When interfacial As in the Cu(111)/Si$_3$N$_4$(0001) coincidence interface (beta polymorph of Si$_3$N$_4$) (area per solute 0.50 nm², supercell with 9:1 surface cells, rotation angle 0°, in-plane strains in Si$_3$N$_4$ of -0.3% and -0.3%) is calculated with r2SCAN (remark: this method missed its lab check; an idealized interface, with no sites tried inside the Si3N4; the conductor would break within itself first; the fracture surfaces are metastable), the Rice-Wang change in the work of separation per solute atom (negative if embrittling) (solute on the Cu fracture surface) is -1.11 eV and the change in the work of separation per area (solute on the Cu fracture surface) is -0.36 J/m². When antiparallel bilayer CaBr$_2$ (CdI$_2$ structure) in AbC AcB stacking (sites labeled bottom to top, uppercase for anions and lowercase for cations) is calculated with rev-vdW-DF2 (remark: not checked against measurements; sensitive to the choice of valence shells), the interlayer spacing between the facing atomic planes is 3.151 Å. When gaseous CH2SiH3 (name: silylmethyl radical) is calculated with binary-encounter-Bethe (BEB) theory on G0W0 levels//ωB97X-D3(BJ) (remark: not checked against measurements), the total electron-impact ionization cross section at 70 eV is 7.42 Å², the total electron-impact ionization cross section at 100 eV is 6.98 Å², the total electron-impact ionization cross section at 200 eV is 5.26 Å², the total electron-impact ionization cross section at 500 eV is 2.96 Å² and the total electron-impact ionization cross section at 1000 eV is 1.76 Å². When an O atom (bonded to 1 In, 2 Ga and 1 Zn; 3.68 Å from the defect) at an O vacancy with one H 3.6 Å away (charge -1; as H on metal; the missing O was bonded to 2 In and 1 Zn; the metals nearest to the vacant site are In at 1.6 Å, In at 2.1 Å, In at 2.2 Å, Zn at 2.6 Å and Zn at 3.1 Å) in amorphous InGaZnO_x (In/Ga/Zn molar ratio 3/1/1) is calculated with r2SCAN (remark: not checked against measurements; a learned potential made the glass; it may ionize in a larger cell; metals trap two of the electrons, and in HSE06 such forms are almost never as stable as charge +1; without the cell's charged background, about 0.2 eV higher per unit of positive charge; with the core hole its sign may differ), the initial-state O 1s binding-energy shift (relative to its element's mean in the defect-free film) is 0.16 eV and the initial-state O 1s binding-energy shift (relative to the same atom without the defect) is 0.02 eV. We ran DD-PBE0 on HSE06 geometries on a lithium-for-zirconium substitution in monoclinic zirconium oxide (charge -2, spin 1/2, about C1 symmetry, nucleus: Zr with 7 O at 2.03 to 2.25 Å, 2.17 Å from the atom with the most spin) (remark: this charge is never the stable one; the isotropic part is numerically unsure by about 3 MHz; the isotropic part lacks core polarization) and found that its isotropic ⁹¹Zr hyperfine coupling a is 11.6 MHz. When the beryllium–nitrogen complex (Be$_{B}$–N$_{B}$) in h-boron nitride (space group #194) (at the measured lattice, charge +1, atom: B with 3 N at 1.42 to 1.51 Å, 2.5 Å from the defect) is calculated with r2SCAN, the Bader charge of B (ground state) is 2.22 e and the change in the Bader charge of B (from the perfect crystal) is 0.00 e. We ran r2SCAN-D4/SMD//B3LYP-D4 on the aqueous cleavage of the Ge-O bond of Ge(OH)3-OGe(OH)3 (a cluster model of GeO2) by HF2⁻ (1 further explicit water, etchant at 1 mol/L, associative path) (remark: this method missed its lab check; with so few waters the separated reactants lie too high, so the etchant seems too reactive) and found that its Gibbs energy of the reactant complex relative to the separated reactants (25 °C) is -13.8 kJ/mol, its Gibbs energy of the first transition state relative to the separated reactants (Ge-F forms, 25 °C) is 3.4 kJ/mol, its Gibbs energy of the first intermediate relative to the separated reactants (adduct, 25 °C) is -6.9 kJ/mol, its Gibbs energy of the second intermediate relative to the separated reactants (adduct, 25 °C) is -4.3 kJ/mol, its Gibbs energy of the third transition state relative to the separated reactants (Ge-O breaks, 25 °C) is 7.5 kJ/mol and its Gibbs energy of the product complex relative to the separated reactants (25 °C) is -34.5 kJ/mol. We ran r2SCAN+rVV10 on the etch step *NH + HCl(g) → Cl (on 2 W) + *NH-H (HCl splitting its H-Cl bond; once the site has reacted with 1 HCl) on bare tetragonal W2N(001), of the β-Mo2N type (1.46 nm² cell) (remark: the reference surface relaxed to a lower form; the saddle covers only a later part of the step; the surface is metastable, as it has a lower form) and found that its zero-point correction to the transition-state energy (relative to the separated reactants) is 0.05 eV. We ran r2SCAN+rVV10 on the reaction H* → H(g) (desorption of a radical) at a surface In atom on InAs (110) surface, otherwise clean (nothing adsorbed on one neighboring As, simulation cell of 1.57 nm²) (remark: not checked against measurements) and found that its desorption energy is 1.39 eV. We ran PBEsol on HSE06 geometries on the titanium interstitial in zinc blende gallium(III) arsenide (space group #216) (charge +2, spin 1, about C3v symmetry, nucleus: As with 4 Ga at 2.38 to 2.47 Å, 5.05 Å from the atom with the most spin, mean of 3 alike) and found that its quadrupole coupling eQVzz/h of ⁷⁵As is 49.5 MHz and its net spin on the atom (in its Voronoi cell) is 0.000 electrons. We ran r2SCAN on Cu on Ga's site at the threading mixed (a+c) dislocation in GaN (space group P63mc) (Burgers vector 1/3⟨11-23⟩, line along [0001], glide plane (1-100), lowest core structure found, one defect per 10.4 Å of line) and found that its distance from Cu to its nearest atom (at the core, charge -1) is 1.89 Å, its Löwdin charge of Cu (at the core, charge -1) is 1.11 e, its Hirshfeld moment of Cu (at the core, charge -1) is 0.42 μB, its distance of its best site from the core's centre (charge -1) is 4.6 Å and its excess Voronoi volume of its best site in the clean core (charge -1) is 8.5 %. When an O atom (bonded to 4 Zn at 1.86 to 1.97 Å) in amorphous indium zinc oxide with an atomic In:Zn ratio of 1:5 (undefected host, quenched structure no. 6) is calculated with LAK on r2SCAN geometries (remark: such values missed their lab check; a learned potential made the glass), the quadrupole coupling C_Q of ¹⁷O is -1.93 MHz. We ran r2SCAN+rVV10 on a loss peak (mostly the O-H stretch of hydrogen-bonded OH bonded to two Al; the lower in wavenumber of 2 such) in the infrared difference spectrum (after less before, reacting groups only, field normal to the surface, 20 cm-1 line width) of the step O-H* + HfCl4 → O-HfCl3* + HCl on a-Al$_2$O$_3$ (7.2 OH/nm²) (simulation cell of 1.1 nm²) (remark: such values missed their lab check in r2SCAN+rVV10; one small patch, and a learned potential made the glass; other bonds also changed, which the equation doesn't show; the product may have lower forms) and found that its harmonic wavenumber is 3431 cm-1. We ran r2SCAN on a Zn atom (bonded to 3 O; to 4 O without the defect; 1.76 Å from the defect) at an O vacancy holding one H (charge -1; as H on metal; the missing O was bonded to 1 In and 2 Zn; nearest metals Zn at 1.6 Å, Zn at 1.8 Å, In at 1.8 Å, Zn at 2.8 Å and In at 2.9 Å) in amorphous In-Ga-Zn oxide (In:Ga:Zn = 1:1:4) (remark: such values missed their lab check; a learned potential made the glass; metals trap two of the electrons, and in HSE06 such forms are almost never as stable as charge +1) and found that its quadrupole coupling C_Q of ⁶⁷Zn is 17.7 MHz and its field-gradient asymmetry η is 0.31. We ran r2SCAN+rVV10 on a bilayer of H-MoSeTe (Te-Mo-Se from the bottom) on H-MoSeTe (Se-Mo-Te from the bottom) in AbA BcB stacking (sites lettered from the bottom, anions in capitals) (remark: not checked against measurements) and found that its electron transfer from the lower layer to the upper is 0.79 ×10¹² cm⁻². When C2* → 2 C* on the Al/Ru-terminated RuAl(110) surface is calculated with optB88-vdW//rev-vdW-DF2 (remark: not checked against measurements), the reaction energy (each species adsorbed separately) is -0.63 eV. We ran HSE06 on the argon interstitial in CdI2-type hafnium disulphide (remark: this charge state isn't settled) and found that its distance from the Ar atom to its nearest neighbour, S (charge +2) is 2.68 Å and its distance from the Ar atom to its nearest neighbour, S (charge 0) is 2.81 Å. When the recoil ejection of F from the surface of HF-modified H-Si(111) (originally one H on each top Si, 3.5 HF/nm² added) (one trajectory with 4.66 eV imparted along the outward normal to F lying 0.28 Å below the uppermost atom and held to the surface by 1 F-Si bond, 1.15 nm² surface cell at 0 K) is calculated with r2SCAN molecular dynamics (remark: may be off, as the trajectory didn't conserve energy well), the gain in potential energy (at 435.51 fs) is 3.88 eV. We ran r2SCAN + Landauer transport on tin at the (001) twist boundary (Σ5) of fcc iridium (substituted for Ir, areal solute concentration 2.71 atoms/nm²) (remark: this method missed its lab check on pure metals' clean boundaries; may not be converged) and found that its specific resistance added to the clean boundary's is 0.32 fΩ m², its specific resistance is 0.924 fΩ m², its mean electron reflection probability is 65.2 % and its Landauer conductance per area is 0.7056 ×10¹⁵ S/m². We ran r2SCAN on an O atom (bonded to 3 Ga; 3.33 Å from the defect) at an O vacancy holding one H (charge +1; as H on metal; the missing O was bonded to 3 Ga; nearest metals Ga at 1.9 Å, Ga at 2.0 Å, Ga at 2.4 Å, Ga at 2.8 Å and Ga at 3.6 Å) in amorphous form of Ga$_2$O$_3$ (remark: not checked against measurements; a learned potential made the glass; without the cell's charged background, about 0.2 eV higher per unit of positive charge; with the core hole its sign may differ) and found that its initial-state O 1s binding-energy shift (relative to its element's mean in the defect-free film) is 0.56 eV and its initial-state O 1s binding-energy shift (relative to the same atom without the defect) is 0.03 eV. We ran rev-vdW-DF2 on the band of the O-H stretch of OH bonded to Si (the higher in wavenumber of 2 such; one mode per cell) at the reacting site after the step Zn-O-H* + HfCl4 → Zn-O-HfCl3* + HCl (earlier: ZnMe2 binds at O-H and loses Me as CH4, then H2O replaces the grafted group's Me with OH, releasing CH4) on OH-terminated α-cristobalite SiO$_2$(101) with 4.9 single Si-OH groups per nm² (simulation cell of 1.6 nm²) (remark: such values missed their lab check in r2SCAN+rVV10; the product may have lower forms) and found that its harmonic wavenumber is 3699 cm-1. We ran RPBE ΔSCF on r2SCAN+rVV10 geometries on an N atom (in C10H24N3W; bonded to C and W, and to Ti of the surface) of the adsorbed product of the step W(NtBu)2(NMe2)2 → W(NtBu)2(NMe2)* + NMe2* on bare TiN(100) (coverage 0.86 per nm²) (remark: its lab check passed, but had no case like this; the product may have lower forms) and found that its core-level N 1s binding energy (from the Fermi level, calibrated to one measured line) is 397.48 eV and its core-level N 1s binding-energy shift (relative to the substrate's own line) is 0.26 eV. We ran r2SCAN+rVV10 on one He atom in amorphous LaAlO$_3$ network (energetically preferred site in one glass model, centered 2.49 Å from the nearest atom of the unperturbed network, closest approach He–O at 2.57 Å, guest at rest) (remark: a learned potential made the glass; a lower site may be missing) and found that its Bader charge of He is -0.03 e, its largest displacement of an atom of the glass is 0.09 Å and its strain energy of the glass is 0.01 eV. We ran DD-r2SCAN on the phosphorus–vacancy complex (P$_{Si}$–V$_{N}$) in β-trisilicon tetranitride (N site with 3 Si ligands, mean bond length 1.74 Å, net spin moment 0 μB when the charge is 0 and 1 μB when it is -1) (remark: one charge is never the lowest (negative U); such barriers missed their lab check, and real ones can be far lower) and found that its Marcus capture barrier (electron capture at charge 0) is 0.23 eV.